- HgYb2O4 (C2/m): DFT (r2SCAN) V/N 14.2 Å^3/atom